Compound	System	Functional	Remark	Result
(O₂)_i in a-InZnO (In:Zn = 1:5)	at a site beside a void where it rests at charge 0 as a triplet O₂ molecule, O–Zn bonds of 2.26 Å and 2.24 Å, Fermi level at the conduction band minimum, against O₂ gas	r²SCAN	a learned potential made the glass; not checked against measurements, and a related check on crystals missed; without dispersion; one site in one model	formation energy of the defect in the -1 charge state 0.10 eV
HfO₂/GaN(0001) interface with a nearby oxygen vacancy	interface 1, GaN (0001) (Ga face)/amorphous HfO₂, d = 3.0 Å into the HfO₂, site bonded to 3 Hf atoms, Fermi level at the VBM of GaN, against O₂ molecules	HISS	one site in one model; includes a wider rearrangement of the stack; the defect moves or rebonds away from this site; not checked against measurements	formation energy, charge state +1 1.83 eV
Al(CH3CH(CH2)CH3)Cp adsorbed on Al-terminated D023-ZrAl3(110)	-	optB88-vdW//rev-vdW-DF2	the same calculation in rev-vdW-DF2 missed its lab check; some starts fell apart, so it may be short-lived	ΔE_f (vs. Al(s), CH₄(g), H₂(g)) 6.88 eV
atomic H on Si-terminated IrSi(011) (b < a < c setting) with 8.9 Cl per nm² preadsorbed	1.57 nm² surface supercell	RPBE//rev-vdW-DF2	the same calculation in rev-vdW-DF2 missed its lab check on clean surfaces	E_f [reference species: H₂(g)] -0.35 eV; change in adsorbate binding energy from the clean surface (positive = weakened, negative = strengthened) -0.12 eV